First-principles data

Compound	Space group	System	Theory	C-site substitutional solution enthalpy of F [eV]	ΔH_sol(F on C site) at saturation [eV]	Volume change per F atom substituting for C [Å^3]
TaNb5C4	C2/m	dilute F solute	DFT (r2SCAN)	-2.05	2.07	3.0